Simulation summary

With r2SCAN+D3(BJ)-ATM, we obtain for the (100) facet of Ca-Ir-Ag compound Ca6IrAg5 [Cmmm] (slab thickness = 7.6 Å) a surface energy of 0.8 J/m2.